Calculations on a dilute As solute in Zr7N8 (P-1) with r²SCAN yield an enthalpy of solution of As of 2.36 eV, an enthalpy of solution of As at saturation of 2.36 eV and a V(cell with one As solute) − V(pristine cell) of 11.9 Å³. Calculations on AlMo2Ge3 (P1, #1) with r²SCAN yield a formation enthalpy of -0.19 eV per atom. With r2SCAN+rVV10, we obtain for zeta-Ti4N3 a net magnetic moment μ of 0.00 Bohr magnetons per atom. Calculations on the (0001) surface of PtIr (R-3m, #166) with RPBE yield a ΔE_OH* (RPBE) of 1.05 eV, a ΔE_OOH* (RPBE) of 4.13 eV and a ΔE_OH* − ΔE_OOH* calculated with RPBE of -3.082 eV.